Simulation summary

| compound | case | method | remark | sum of the lowest formation energy and the long-range migration barrier, charge +1 [eV] |
|---|---|---|---|---|
| interstitial H in amorphous In-Ga-Zn oxide (In:Ga:Zn = 2:1:3) | 162-atom sample no. 7, Fermi level at the conduction band minimum, against ½H2 | HSE06 (relaxed in HSE06) | a learned potential made the glass; the activation energy is too high, to judge by measurements | 0.22 |